First-principles data

gas-phase electron-impact dissociative ionization AsH + e⁻ → As⁺ + H + 2e⁻ by r2SCAN-D4//ωB97X-D3(BJ) (remark: not checked against measurements; an atom's spin-orbit lowering may be too small) -> thermodynamic threshold (T = 0 K) 12.80 eV
[Zn(C4H2O4)(H2O)5](aq), octahedral, singlet, ligand bound by 1 carboxyl O; ligand, in any protonation state: maleate by B3LYP-D4/C-PCM with 12 explicit outer waters -> average Zn–O(carboxyl) bond length 2.059 Å, average Zn–OH₂ bond length 2.150 Å, number of H-bonds donated to outer-shell waters 7, number of hydrogen bonds donated to the solute by outer-shell water molecules 7
zinc-blende AlAs (space group F-43m), Zn on Al's site by r2SCAN -> Bader charge of the Zn atom in charge state -1 0.60 e
the gas-phase dissociative electron attachment e⁻ + AlMe(nPr) → Al(nPr) + CH3⁻ by CCSD(T)//ωB97X-D3(BJ) (remark: not checked against measurements) -> thermodynamic threshold (T = 0 K) 1.81 eV
clean CoSi2(111) with the surface stacking sequence Si/Co/Si, C atom (in C4F5; bonded to F and 2 C) of reacted hexafluorobutadiene (split into C4F5 (on Co and Si) and F (on Si)), coverage 0.91 per nm² by r2SCAN ΔSCF on r2SCAN+rVV10 geometries (remark: its lab check passed, but had no case like this; other products may be lower) -> BE(C 1s) relative to the Fermi edge with single-line experimental calibration 285.11 eV
a-SiO2 slab with 4.1 surface OH per nm², Mo(C6H6)2 adsorbed on a full inhibitor layer of (dimethylamino)trimethylsilane (bound by SiMe3(NMe2) + H* → SiC3H9* + C2H7N; 2.8 per nm²), 1.45 nm² cell, gas at 10 Pa by transition-state theory on rev-vdW-DF2//r2SCAN+rVV10 (remark: not checked against measurements; a structure isn't fully relaxed; one patch of a glass that a learned potential made; the slab has a lower form; with estimated vibrations) -> lg θeq for molecular adsorption at 250 °C, with no reactions considered -8.4
IrF6* dissociation to IrF5* + F* on Si-terminated IrSi(011) (cell axes ordered b < a < c) by rev-vdW-DF2 (remark: it probably has a faster way to split; the saddle is mainly another motion than the bond's breaking) -> dTS(Ir-F), breaking bond 2.05 Å, absolute value of the transition-state imaginary frequency, frozen slab 53 cm-1, net Bader charge of the adsorbate at the transition state -2.05 e, ZPVE correction to the forward barrier height -0.01 eV
In-Ga-Zn oxide (amorphous, 1:3:2 metal atomic ratio), O atom (bonded to 3 Ga at 1.85 to 1.86 Å), defect-free, quenched sample 7 by r2SCAN (remark: such values missed their lab check; a learned potential made the glass) -> NQCC C_Q for ¹⁷O 5.54 MHz, quadrupolar asymmetry parameter ηQ 0.14
cubic BAs (space group No. 216), point defect Mg_B, charge -1 by r2SCAN -> Mg-As bond length (4 nearest As atoms) 2.35 Å, stretching force constant between magnesium and each of its 4 nearest arsenic atoms 10.8 eV/Å²
LaPd5 (space group P6/mmm), r2SCAN structure by HSE06 + Boltzmann transport with a constant relaxation time (remark: the same calculation in r2SCAN missed its lab check on Hall coefficients for a constant mean free path) -> 295 K ordinary Hall coeff. (low field, B along a, − for electrons, + for holes) -1.01 ×10⁻¹⁰ m³/C, weak-field ordinary Hall constant at 295 K for a c-axis field (positive if hole-like) 0.899 ×10⁻¹⁰ m³/C, directional mean of the ordinary Hall coefficient for ωcτ ≪ 1 at 295 K (RH < 0 for electrons) -0.373 ×10⁻¹⁰ m³/C
In-Ga-Zn oxide (amorphous, 3:1:2 metal atomic ratio), In atom (bonded to 5 O; 2.41 Å from the defect) at an O vacancy (charge +2; the missing O was bonded to 4 In; nearest metals In at 2.0 Å, In at 2.3 Å, In at 2.4 Å, In at 2.4 Å and Ga at 3.3 Å) by HSE06 on r2SCAN geometries (remark: such values missed their lab check, which had only other elements; a learned potential made the glass; includes a lasting rearrangement of the glass) -> indium-115 quadrupolar coupling C_Q 224 MHz
Si(111), with one H on each top Si atom, gain peak (mostly the Si-H stretch of SiH bonded to three Si) in the infrared difference spectrum (after less before, reacting groups only, field normal to the surface, 20 cm-1 line width) of the step Si-H* + MoO2Cl2 → Si-MoO2Cl* + HCl, 1.2 nm² cell by r2SCAN+rVV10 (remark: not checked against measurements; this method's intensities are noisy on Si and Ge, and weak ones by twofold or more; the product may have lower forms) -> per-cell gain in infrared absorption intensity, given as that of one equally tall line 11 km/mol
adsorbed CH3NH2 on Al/Ir-terminated IrAl(110) by r2SCAN+rVV10//rev-vdW-DF2 (remark: the same calculation in rev-vdW-DF2 missed its lab check) -> ΔE_ads (negative for stable adsorption) -1.32 eV, formation energy taking CH4(g), NH3(g) and H2(g) as reference states -0.17 eV
gas-phase reaction NbEtF4 → NbF4 + Et by a collision-limit estimate on CCSD(T)//PBE0-D3(BJ) (remark: not checked against measurements) -> maximum possible log10 k∞ at 200 °C, k∞ in s⁻¹ -5.0, maximum possible log10 k∞ at 300 °C, k∞ in s⁻¹ -0.7, maximum possible log10 k∞ at 400 °C, k∞ in s⁻¹ 2.3
dimerized Ge(100)-(2×1) surface saturated with one H atom per dimer atom, reaction Ge-H* + Ge2H6 → Ge-GeH3* + GeH4, 1.28 nm² cell by r2SCAN+rVV10 -> length of the new Ge-Ge bond in the product 2.42 Å
In-Ga-Zn oxide (amorphous, 1:1:4 metal atomic ratio), Zn atom (bonded to 4 O; 3.63 Å from the defect) at an O vacancy holding one H (charge -1; as H on metal; the missing O was bonded to 4 Zn; nearest metals Zn at 1.9 Å, Zn at 2.1 Å, Zn at 2.1 Å, Zn at 2.8 Å and Zn at 3.0 Å) by r2SCAN (remark: not checked against measurements; a learned potential made the glass; it may ionize in a larger cell; metals trap two of the electrons, and in HSE06 such forms are almost never as stable as charge +1; without the cell's charged background, about 0.2 eV higher per unit of positive charge; with the core hole its sign may differ) -> initial-state ΔBE(Zn 1s) vs. the Zn mean in the defect-free film 0.10 eV, initial-state Zn 1s core-level shift (CLS) from the same atom's binding energy in the pristine structure 0.07 eV
t-PbTiO3(001) (space group P4mm) between Rh-terminated RhAl(001) electrodes in short circuit, 16 cation planes thick, ending in TiO2 below and PbO above, CsCl-type RhAl strained to fit the film, abrupt single-domain model, polarized toward the top interface, at the interface that the polarization points toward by r2SCAN+rVV10 (remark: not checked against measurements; the electrode is strained by up to 7.8%) -> out-of-plane separation Δz between the film's outermost cations and the electrode's terminating plane 2.61 Å, vertical buckling in the electrode's terminating layer at the interface 0.07 Å, Q_Bader/A of the electrode's nearer half -1.71 e/nm², average net Bader charge of the outermost O in the film -1.16 e, z(outermost O) − z(outermost cations) in the film (z pointing outward) -0.44 Å
gas-phase reaction TaEt3 → TaEt2 + Et by a collision-limit estimate on ωB97M(2)//PBE0-D3(BJ) (remark: not checked against measurements; a ground state's spin is unsure) -> maximum possible log10 k∞ at 200 °C, k∞ in s⁻¹ -11.3, maximum possible log10 k∞ at 300 °C, k∞ in s⁻¹ -5.9, maximum possible log10 k∞ at 400 °C, k∞ in s⁻¹ -2.1
amorphous SiBCN with 8% H and one added Na atom, charge +1, mean over cells by r2SCAN+rVV10 on r2SCAN geometries (remark: not checked against measurements; the glass is a bond-switching model; the guest binds to a flaw of the glass in some cells) -> effective migration barrier over 10 Å, measured from the lowest site 0.99 eV
a-In-Zn-O (cation ratio In:Zn = 1:3), 81 O atoms, defect-free, quenched sample 4 by r2SCAN (remark: such values missed their lab check; a learned potential made the glass) -> mean abs(C_Q) of O-17 over all sites 2.38 MHz, average absolute ¹⁷O NQCC (C_Q) across the 6 sites bonded to 3 metal cations 3.65 MHz, average absolute ¹⁷O NQCC (C_Q) across the 71 sites bonded to 4 metal cations 2.30 MHz, average absolute ¹⁷O NQCC (C_Q) across the 4 sites bonded to 5 metal cations 1.93 MHz
wurtzite AlN, Y_Al–v_Al, net spin 1 μB at charge -2 and 0 μB at charge -3, in a metastable form at charge -3 by DD-r2SCAN (remark: such values missed their lab check) -> E(q = -2, Req of q = -3) − E(q = -2, Req of q = -2) 1.27 eV, HR factor, q = -2, starting at the q = -3 geometry 23, effective mode energy in charge state -2, one-dimensional -2/-3 configuration coordinate 50 meV, E(q = -3, Req of q = -2) − E(q = -3, Req of q = -3) 1.00 eV, HR factor, q = -3, starting at the q = -2 geometry 21, effective mode energy in charge state -3, one-dimensional -2/-3 configuration coordinate 41 meV
amorphous phase of HfSiO4, one H2 molecule, at one cell's bottleneck, in a ring of 2 Hf, 4 Si and 6 O atoms, centred 1.89 Å from the nearest atom of the undisturbed glass, closest contact H to O 2.26 Å by r2SCAN+rVV10 (remark: not checked against measurements; a learned potential made the glass) -> Ea for permeation (highest transition state on the easiest route through the glass vs. the free gas) 0.71 eV, energy barrier for diffusion along the easiest path through the glass (highest point minus lowest-energy site) 0.80 eV, zero-point energy correction to the permeation barrier 0.14 eV
B1 MgO, point defect Cd_Mg, neutral, 1e20 defects/cm³ by PBEsol (partly with r2SCAN force constants) + T-matrix and Boltzmann transport (remark: the same calculation in r2SCAN missed its lab check) -> ⟨τph-def⁻¹⟩ at 2 THz (mass difference only) 2.1 ns⁻¹, ⟨τph-def⁻¹⟩ at 3 THz (mass difference only) 26 ns⁻¹, ⟨τph-def⁻¹⟩ at 4 THz (mass difference only) 330 ns⁻¹, ⟨τph-def⁻¹⟩ at 6 THz (mass difference only) 69 ns⁻¹, ⟨τph-def⁻¹⟩ at 8 THz (mass difference only) 27 ns⁻¹, ⟨τph-def⁻¹⟩ at 12 THz (mass difference only) 20 ns⁻¹
antiparallel bilayer ZrSe2 with AbC AcB stacking, under a vertical pressure of 2 GPa, sites lettered from the bottom, anions in capitals by optB86b-vdW (remark: not checked against measurements) -> calculated band gap Eg 0.3 eV